DFT results

rev-vdW-DF2 predicts that the CH₃C + O → CH₂C + OH reaction with all species adsorbed on Ru(0001) has a r(C···H) of the scissile bond in the transition structure of 1.43 Å, a hydrogen-oxygen distance in the activated complex (bond being formed) of 1.36 Å, an imaginary frequency of the transition state (magnitude, rigid slab) of 1536 cm⁻¹, a q_ads(TS), net Bader charge of -1.16 e and a zero-point energy correction to the forward activation energy of -0.15 eV.